When CH3O(a) → HCHO(a) + H(a) on the Rh(100) facet is calculated with r²SCAN+rVV10//rev-vdW-DF2 (remark: the same calculation in rev-vdW-DF2 missed its lab check), the ETS − EIS, with the adsorbed reactant as initial state is 0.47 eV.